IrO₆SbSr₂ (P2₁/c) | the study of doping limits (r2SCAN, against HSE06's band edges) | upper limit of the Fermi level under n-type doping, measured down from the CBM 0.99 eV
perovskite scandium chromite, neutral vacancy on the Sc sublattice (V_Sc), Sc-rich | r2SCAN | E_form 9.62 eV
AgHg (P4/nmm) | PBEsol | formation energy per atom 0.02 eV atom⁻¹
(151)-oriented AsPt₈Sr₂ surface (Amm2) | r2SCAN | E_surf 1.34 J/m^2
AlLiMg₂Te₄ (I4̄2m) | r2SCAN+rVV10 | crystallographic density Dx 3.87 g/cc | formation energy with respect to competing phases 4 meV per atom | cohesive energy of the solid 3.29 eV atom⁻¹
tetragonal ruthenium sesquisilicide (P4̄c2) | r2SCAN | formation energy per atom -0.60 eV atom⁻¹
As₂Cu₃Ga₅Te₆ (I4̄3m) | r2SCAN+rVV10 | crystallographic density Dx 5.85 g/cc | formation energy with respect to competing phases 13 meV per atom | cohesive energy of the solid 3.37 eV atom⁻¹
SrNi2Co2O8 (P-1), no spin | r2SCAN+U | crystallographic density Dx 4.75 g/cc
CdCl₁₄Pb₂S₁₄W₆ (R3̄) | HSE06+D3 | computed smallest valence-to-conduction band separation at the same k-point 2.54 eV | computed energy gap including spin-orbit interaction 1.90 eV | crystallographic density Dx 5.14 g/cc | formation energy with respect to competing phases 141 meV per atom
O₄SnZr (Cmmm) | r2SCAN | total magnetic moment per atom 0.00 Bohr magnetons per atom
Mn2B (P4/nmm) | r2SCAN | crystallographic density Dx 5.98 g/cc | formation energy with respect to competing phases 273 meV per atom | cohesive energy of the solid 4.26 eV atom⁻¹ | DOS(EF) 0.58 per eV per atom; vs expt.: Mn2B (tetragonal, I4/mcm): density 7.2 g/cm³ (298 K)
VO2F (C2/c), (10-1) surface | r2SCAN+U+rVV10 | E_surf 0.26 J/m^2
RbAlW₂O₈ (rubidium aluminum tungstate) (P3̄m1) | r2SCAN | formation energy per atom -2.56 eV atom⁻¹
AlCaLi₂LuMgN₄ (P2₁/m) | r2SCAN | modulus of elasticity in shear 103 GPa | Young's modulus E 242 GPa
GeSc₂Te (Cmcm) | r2SCAN | modulus of elasticity in shear 40 GPa | Young's modulus E 98 GPa
(001)-oriented AlFe₂Pt₂Rh surface (P2/m) | r2SCAN | work function φ 4.86 eV
Ta3SiC2 (P63/mmc) | r2SCAN | elongation of the Wulff shape 1.39 | equilibrium crystal shape (ECS) flatness 1 | percentage of total facet area from the dominant form in the equilibrium morphology 48 % | mean specific surface energy of the Wulff polyhedron 2.00 J/m^2 | formation energy of a 5 nm nanoparticle -0.372 eV atom⁻¹ | sphericity of the Wulff shape 0.92
Bi₄Pb₃Te₆ (R3̄m) | r2SCAN+rVV10 | modulus of elasticity in shear 23 GPa | Young's modulus E 57 GPa
CuSiO₃ (copper metasilicate) (P2/m), (100) slab | r2SCAN+U+rVV10 | VBM depth below vacuum 6.82 eV
BGa₅La₆O₂₄Sc₄ (I4̄c2) | HSE06 | total magnetic moment per atom 0.00 Bohr magnetons per atom
LiCa2Os3 (P63/mmc) | r2SCAN | formation energy per atom 0.01 eV atom⁻¹
AgAl₂F₈Na (Amm2) | DD-RSH-CAM with spin-orbit coupling | computed minimum direct energy gap less the fundamental gap with the dielectric-dependent range-separated hybrid DD-RSH-CAM 0.00 eV
Y₂WO₆ (yttrium oxytungstate) (P2₁2₁2₁), (120) slab | r2SCAN | VBM depth below vacuum 6.28 eV
Bi₂Pd₂PtSb (P6₃/mmc) | r2SCAN+rVV10 | bulk modulus K 116 GPa